{"formula": "(301) ZnNi2Sc2 surface", "sg": "P4/mbm", "case": "NM calculation", "xc": "DFT (r2SCAN)", "specific surface energy [J/m^2]": 1.48}
{"formula": "(10-1) Sr3GeBr2 surface", "sg": "C2/m", "xc": "DFT (r2SCAN)", "specific surface energy [J/m^2]": 0.39}
{"formula": "(111) ThBa2O4 surface", "sg": "Pbam", "xc": "DFT (r2SCAN)", "specific surface energy [J/m^2]": 0.76}
{"formula": "(105) InZn2NaTe4 surface", "sg": "I-4", "xc": "DFT (r2SCAN)", "remark": "perhaps lowered by a distortion", "specific surface energy [J/m^2]": 0.32}
{"formula": "(011) IrLa2O6 surface", "sg": "P21/c", "xc": "DFT (r2SCAN)", "specific surface energy [J/m^2]": 0.71}
{"formula": "(311) Heusler MnCo2Sb surface", "xc": "DFT (r2SCAN)", "specific surface energy [J/m^2]": 1.86}
{"formula": "(210) PtScSi surface", "sg": "Pnma", "xc": "DFT (r2SCAN)", "specific surface energy [J/m^2]": 1.67}
{"formula": "(102) GaAg2BSe4 surface", "sg": "I-4", "xc": "r2SCAN+rVV10", "specific surface energy [J/m^2]": 0.48}
{"formula": "(110) rock-salt lead selenide surface", "xc": "r2SCAN+rVV10", "specific surface energy [J/m^2]": 0.48}
{"formula": "SrAl4O7 (strontium dialuminate)", "sg": "C2/c", "case": "(111)-oriented surface", "xc": "r2SCAN+rVV10", "specific surface energy [J/m^2]": 1.40}
{"formula": "(112) ZnCsI3 surface", "sg": "Cmc21", "xc": "r2SCAN+rVV10", "specific surface energy [J/m^2]": 0.23}
{"formula": "Y2N", "sg": "R-3m", "case": "(0001) surface", "xc": "r2SCAN+rVV10", "specific surface energy [J/m^2]": 1.23}
{"formula": "(0001) IrV2C surface", "sg": "P63/mmc", "xc": "DFT (r2SCAN)", "specific surface energy [J/m^2]": 2.69}
{"formula": "(013) W2Si surface", "sg": "Fddd", "xc": "r2SCAN+rVV10", "specific surface energy [J/m^2]": 3.01}
{"formula": "CdO (cadmium oxide)", "sg": "Pm-3m", "case": "(310)-oriented surface", "xc": "DFT (r2SCAN)", "specific surface energy [J/m^2]": 0.65, "measured": "CdO (Fm-3m): mean surface energy = 0.5 J/m² (rough surface enthalpy from heat of dissolution of powder, heat of solution calorimetry)"}
{"formula": "(111) SnGa3Sr2 surface", "sg": "Fmmm", "xc": "DFT (r2SCAN)", "specific surface energy [J/m^2]": 0.72}